Computed values

At the r2SCAN+rVV10 level, tetragonal ClOY shows a magnetic moment of 0.00 μB/atom.
According to hybrid DFT (HSE06), orthorhombic Cd₂F₆Hg (Immm) has a theoretical least direct gap of 4.06 eV.
At the DFT (r2SCAN) level, cubic GaMgPd₂ (Fm-3m) shows a formation energy of -0.71 eV/atom.
According to DFT (r2SCAN), orthorhombic BRh (Cmcm) has a magnetic moment of 0.00 μB/atom.
At the DFT (PBEsol) level, Ti on 3-plane MgS on GaAs(110) shows a log10 of the density of mid-gap states of 12.55 per eV and cm² and a work of separation of 1.36 J/m².
According to r2SCAN+rVV10, orthorhombic F₆InY (Amm2) has a magnetic moment of 0.00 μB/atom.
At the G0W0 with the Bethe-Salpeter equation (from r2SCAN) level, lucabindiite (As₄ClKO₆) shows a theoretical optical gap by G0W0 and the Bethe-Salpeter equation of 5.03 eV, an energy of the lowest direct exciton by G0W0 and the Bethe-Salpeter equation of 5.09 eV and a theoretical binding energy of the exciton that the optical gap counts of 0.64 eV.
At the r2SCAN+rVV10 level, the (01-12) surface of CaGaSiH (P3m1) (remark: may be polar) shows a surface energy of 0.96 J/m2.
At the DFT (r2SCAN) level, trigonal P₂Pt₂Zr (P-3m1) shows a volume of 16.6 Å³/atom.
According to HSE (25% exact exchange, 33% in cubic BN) defect energies in mass action, B-doped diamond (C) with a dopant concentration of 10^19.4 cm⁻³, annealed at 600 °C after growth at 1700 °C and a hydrogen pressure of 10^−1 bar (remark: hydrogen from H2 or its compound with the anion, whichever gives it the lower chemical potential; an upper limit) has a log10 of the compensating charge per cm³ of 12.
According to PBEsol, HfO2: monoclinic HfO2 with 1 C and 2 F added, structure 135f3d has an energy from the start of 0.54 eV.
At the r2SCAN+D4 level, CuI (Fm-3m) shows a formation energy of 0.04 eV/atom. In experiments on CuI (F-43m), the formation enthalpy is -68.2 kJ/mol (298 K).
At the r2SCAN+rVV10 level, the (112) tetragonal LaNi₂Si₂ surface (I4/mmm) (no spin) shows a work function of 3.66 eV.
At the hybrid DFT (HSE06) level, tetragonal Al₂GeS₄ (I4) shows a theoretical least direct gap of 2.99 eV.
According to DFT (r2SCAN), La2NiIn (Cmcm) (remark: the magnetic order is undecided) has a largest atomic moment of 0.33 μB, a magnetisation of 0.08 T, a size of the spin polarisation at Fermi level of 16 % and a lead of parallel spins over the best other order of 2 meV per magnetic atom.
At the DFT (r2SCAN) level, monoclinic NdP₃SeTh (P2/m) (remark: 4f moments left out) shows a magnetic moment of 0.00 μB/atom.
At the DFT (PBE) level, the (110) cubic AcLa₃ surface (Pm-3m) shows a work function of 2.93 eV.
At the DFT (r2SCAN) level, hexagonal LaPPt (P6₃/mmc) shows a density of 9.52 g/cm³, an energy above competing phases of -88 meV/atom, a cohesive energy of 5.88 eV/atom and a states at Fermi level of 0.29 per eV per atom.
At the DFT (r2SCAN) level, the (0001) trigonal Al₄Ca₃Co₂Si₇ surface (P-3m1) (no spin) shows a surface energy of 1.03 J/m2.
According to DFT (PBE), the (211) CsCl-type TlY surface has a work function of 3.31 eV.
At the hybrid DFT (HSE06) level, K3SbI (C2/m) shows a theoretical band gap of 0.67 eV.
According to r2SCAN+rVV10, trigonal CLa₃O₂ (P-3m1) has a density of 6.92 g/cm³, an energy above competing phases of 40 meV/atom, a cohesive energy of 6.53 eV/atom and a states at Fermi level of 0.24 per eV per atom.
At the effective-mass theory with HSE06 parameters and dopant level level, GaP with 1×10¹³ cm⁻³ Mg at +0.39% strain (remark: the next with an even envelope) shows a splitting to the next level of 22.4 meV.
At the DFT (r2SCAN) level, monoclinic InO₈SbZr₂ (C2/m) shows a density of 6.02 g/cm³, an energy above competing phases of 32 meV/atom and a cohesive energy of 5.95 eV/atom.